Simulation summary

HISS + one-dimensional multiphonon theory with HSE06 coupling predicts that the point defect Co_B in cubic BN (total magnetic moment 2 μB for q = 0 and 3 μB for q = -1) (remark: from an extrapolated curve; other routes probably dominate; such values missed their lab check badly, and real capture can be far faster) has a hole-capture cross section of the -1 charge state at 300 K, direct multiphonon process of 1.2e-19 cm².
rev-vdW-DF2 gives the splitting of surface-bound Si2H6 into adsorbed SiH3SiH2 and one hydrogen adatom on the silicon-terminated (10-12) face of TaSi2 precovered with 15.7 fluorine atoms per square nanometer (slab area 1.53 × 10⁻¹⁴ cm² per cell) (remark: this method missed its lab check on clean surfaces' barriers; the layer has a lower arrangement that the search missed; the surface itself rearranges; counts from the reactant's rearranged layer; the search may have missed a lower arrangement of the layer; may include a further rebuilding of the surface) an energy of the activated complex relative to the reactant in the gas phase of 0.40 eV.
PBEsol on r2SCAN+rVV10 geometries gives a shorted BaTiO3-based FeCAP (P4mm phase, (001) orientation) with Pt(001) electrodes (17 cation planes thick, ending in BaO, fcc Pt strained to fit the film, abrupt single-domain model, with Pb in place of all the outermost cations at its top interface, at the bottom electrode) (remark: the same calculation in r2SCAN+rVV10 missed its lab check; includes any change in the interface's bonding) a change in electron Schottky barrier height on polarization reversal (P away from minus toward the electrode) of -0.43 eV.
HSE06 predicts that a Si vacancy near the interface of Si3N4 on Si(111) (7.0 Å into the Si from interface 1, at a site bonded to 4 Si) (remark: one site in one model; one charge is only metastable; this method missed its lab check) has an Et − Ev (+1/0), a-Si3N4 of 1.37 eV and an energy from the +1/0 transition level up to the amorphous Si3N4 CBM of 3.08 eV.
r2SCAN gives the point defect Si_Y in cubic Y2O3 (Ia-3) (Y site with 6 O ligands, mean bond length 2.28 Å, net spin moment 1 μB when the charge is +2 and 0 μB when it is +1) (remark: from an extrapolated curve; such values missed their lab check) an E(q = +2, Req of q = +1) − E(q = +2, Req of q = +2) of 0.74 eV and a SHR in charge state +2, from the geometry of charge state +1 of 20.
PBEsol gives substitutional S on an Mo site at the coincidence interface between tetragonal MoSi2(110) and TiN(001) (one solute per 1.06 nm² of interface, lattice-matched at 6:12 surface cells with a 1.7° twist, mismatch strain of 2.7% and -3.8% taken up by TiN) (remark: not checked against measurements; an idealized interface, with no sites tried inside the TiN; the solute relaxes over 1 Å off that site) a segregation energy at the most stable site, relative to a substitutional site in bulk MoSi2 (negative = favorable segregation) of -3.66 eV.
HSE06 gives vanadium substituting for Si complexed with Cl substituting for C in 4H-SiC (4H polytype, charge +1, spin 3/2, on the quasi-cubic site of C and the quasi-cubic site of Si, about Cs symmetry, nucleus: V with 4 C at 1.98 to 2.43 Å and 1 Cl at 2.35 Å, part of the defect and with the most spin) an atomic spin population (Voronoi partitioning) of 1.817 electrons, a s-orbital spin population in the atom's PAW sphere of 0.014 electrons, a p-orbital spin population in the atom's PAW sphere of 0.005 electrons and a d-orbital spin population in the atom's PAW sphere of 1.745 electrons.
r2SCAN predicts that the point defect In_Ti in Ti5Si3 (P63/mcm) (most stable of the symmetry-inequivalent sites) has a local magnetic moment on In of 0 Bohr magnetons, an Ω_rel of 4.3 Å3, a closest In-Si contact of 2.65 Å and a closest In-Ti contact of 3.05 Å.
transition-state theory on HSE06-D3(BJ)//r2SCAN+rVV10 gives the etch step (*Ge)2(*GeH)Ge(OH) + HF(g) → (*Ge)2(*GeH)GeF + H2O(g) (HF replacing OH) on slab of Ge(100)-(2×1) with one OH and one H bonded to every dimer, OH lining one side of the row and H the other (the Ge whose 1.80 Å bond is severed, initially bonded to O (1.80 Å) and Ge (2.44, 2.45, 2.52 Å), simulation cell of 1.28 nm²) (remark: r2SCAN+rVV10 missed its lab check on barriers) a log10(r/s⁻¹) for barrier crossing per vacant site from the gas at 1 Torr and 250 °C of 2.2, a log10(r/s⁻¹) for barrier crossing per vacant site from the gas at 1 Torr and 600 °C of 2.1, a log10 of the rate constant in s⁻¹ for reaction from the adsorbed state at 25 °C of 1.0, a log10 of the rate constant in s⁻¹ for reaction from the adsorbed state at 250 °C of 5.7 and a log10 of the rate constant in s⁻¹ for reaction from the adsorbed state at 600 °C of 8.2.
HSE06-D3(BJ)//r2SCAN+rVV10 gives the reaction Zr* + 4 F* + 3 Zn(C2H5)2(g) → Zr vacancy + ZrF(C2H5)3(g) + 3 ZnF(C2H5)(g) at a top Zr atom (originally bonded to 6 F; already out on the surface, 6.4 Å from its lattice site) on fluorinated monoclinic ZrO2(-111), with 18.0 F per nm² (in a rebuilt form of the surface, 1.33 nm² cell) (remark: r2SCAN+rVV10 missed its lab check on which materials etch; the last uptake includes an O atom's return to its site; the surface has many rebuilt forms, and lower ones may exist; the surface is metastable, as it has a lower form) an overall reaction energy per removed atom of 6.09 eV.
rev-vdW-DF2 predicts that the elementary step AlClI2* → AlI2* + Cl* on the Al/Cu-terminated η2-CuAl(001) surface, with cell axes ordered b < c < a (remark: this method puts whole depositions too far uphill) has a ΔEr (each adsorbed species calculated separately) of 0.06 eV.
PBEsol on r2SCAN geometries gives one impact of a neutral 50 eV Kr atom on fluorinated monoclinic HfO2(-111), with 18.3 F per nm² (incident along the normal, aimed at a point 0.1 Å from the highest Hf atom, on a line that passes 0.54 Å from F 1.8 Å above the top and 0.10 Å from Hf at the top, slab at 0 K) (remark: not checked against measurements; one trajectory, not a mean) a net energy change of the relaxed slab plus any departed species at rest, relative to the pristine slab and the free projectile of 8.00 eV.
rev-vdW-DF2 predicts that a parallel bilayer of CdI2-type PbBr2 in AbC CaB stacking (sites lettered from the bottom, anions in capitals) (remark: not checked against measurements; sensitive to the choice of valence shells) has a total energy relative to the AbC AbC-stacked bilayer of 77.49 meV per unit cell and an interlayer gap Δz between the interfacial atomic planes of 3.790 Å.
r2SCAN+rVV10 gives the reaction Si-H* + MgCp2 → Si-Mg(C5H5)* + CpH (ligand exchange on a hydrogen-ended surface) on Si0.5Ge0.5(100)-(2×1), with one H on each dimer atom (1.22 nm² cell) (remark: one random arrangement of the alloy) a transition-state interatomic distance of the H–C bond made in the reaction of 1.43 Å, a transition-state interatomic distance of the Mg–Si bond made in the reaction of 2.88 Å, a TS bond length of the Si–H bond that is cleaved of 1.80 Å, a length of the shortest of 5 scissile Mg–C bonds in the TS geometry of 2.38 Å, a TS bond length r(Mg–C), longest of 5 bonds broken in the reaction of 3.02 Å and a lower-bound estimate of the transition structure's imaginary frequency of 807 cm-1.
RPBE on rescaled r2SCAN geometries gives a freestanding (100) thin film (t = 1.76 nm) of Nb3Al (Pm-3n) (13 atomic layers thick, Al/Nb-terminated on both sides, at 300 K, current parallel to the better-conducting in-plane <100> axis) (remark: not checked against measurements; functionals differ widely on its moments) a ballistic-limit G/W of 10.0 G₀/nm, an area-normalized ballistic conductance of 0.439 ×10¹⁵ S/m², a conductance per unit cross section relative to bulk in the ballistic limit of 0.457 and a σ/σ_bulk (same constant τ) of 0.283.
r2SCAN molecular dynamics predicts that the recoil ejection of CuCl from the surface of clean Cu(110) surface after addition of 8.4 Cl/nm² (CuCl kicked as a unit along the outward surface normal, shared ligands included, bound by 7 Cu-Cu, 1 Cu-Cl and 2 Cl-Cu bonds, Cu 1.82 Å below the topmost atom, 0.72 nm² supercell, T = 0 K, one 5.587 eV recoil trajectory) has an increase in potential energy at t = 141.97 fs of 3.05 eV, an increase in potential energy at t = 167.93 fs of 3.37 eV, an increase in potential energy at t = 203.66 fs of 3.85 eV and an increase in potential energy at t = 243.84 fs of 3.92 eV.
HSE06 gives V_O with 2 added H near the a-HfO2/a-InGa3Zn2O8 interface (within non-crystalline InGa3Zn2O8, 1.4 Å from interface no. 1) (remark: one site in one model; includes a wider rearrangement of the stack; a lower structure may be missing; the passivant doesn't stay bonded at the defect; not checked against measurements) a defect passivation energy, H2 molecule reference, mid-gap Fermi level of amorphous InGa3Zn2O8 (negative = energy released) of -3.66 eV.
TASK on r2SCAN geometries predicts that GaAs (F-43m) with Tl on 1.56% of the Ga sites (3.4×10²⁰ cm⁻³) (periodic array of neutral dopants, at the undoped r2SCAN lattice, no spin-orbit coupling) (remark: not checked against measurements) has a free carriers per dopant in the host bands of 0.00.
ωB97M-V//ωB97X-D3(BJ) predicts that the reactant complex of the gas-phase protolysis Ti(CH3CH(CH3)O)4 + HI → Ti(CH3CH(CH3)O)3I + CH3CH(CH3)OH (spin singlet) (remark: not checked against measurements) has an enthalpy minus the summed enthalpies of the isolated reactants, all at 298 K of -32.4 kJ mol⁻¹.
r2SCAN-D4//ωB97X-D3(BJ) predicts that gaseous Ga(NCO)3 (name: tris(isocyanato)gallium) (remark: not checked against measurements; this method's vertical and adiabatic electronic energies are in an impossible order, so at least one is poor) has an ionisation energy (vertical) of 10.50 eV and an adiabatic ionisation potential (AIP) of 10.56 eV.
ωB97M-V/SMD//B3LYP-D4 gives Si-Br acid hydrolysis of Si(SiH3)3-Br with H3O⁺ (halogen-etched Si cluster model, aqueous) (A-type (associative) path, +1 explicit H2O, 1 M etchant) (remark: this method missed its lab check; no saddle was found, so a constrained structure stands in for it; with so few waters the separated reactants lie too high, so the etchant seems too reactive) an electronic energy change from the separated reactants to the first transition state (forming the Si-O bond) of 29.8 kJ mol⁻¹ and an electronic energy ΔE of the second TS (rupture of the Si–Br bond) measured from the separated reactants of 59.8 kJ mol⁻¹.
HSE06 on r2SCAN geometries predicts that GaSb (F-43m) (in hydrostatic tension) (remark: on a coarse k-mesh that may miss the band edges) has a bandgap at the r2SCAN peak stress of 0.00 eV.
LDA gives Hf0.5Zr0.5O2 in the tetragonal P42/nmc phase with 12.5% cerium substitution on the cation sublattice (on a (001) polar-phase template at 0% epitaxial strain, in its own energetically favored orientation, one Hf14Zr14Ce4O64 quasirandom configuration) (remark: the same calculation in r2SCAN+rVV10 missed its lab check) an energy referenced to the polar Pca21 film of 21.0 meV per formula unit.
r2SCAN+rVV10 predicts that the etch step *AlF2 + HCl(g) → *AlF2-Cl + H (on 1 O) (HCl splitting its H-Cl bond) on fluorinated α-Al2O3(0001), with 5.1 terminal F and 5.1 bridging F per nm² (1.37 nm² cell) has a slab HOMO energy vs. vacuum before the reaction step of -10.28 eV, a pre-reaction lowest unoccupied energy level of the slab with respect to vacuum of -3.75 eV and a Δμ⊥ per cell (initial surface → TS, outward positive) of 0.12 e Å.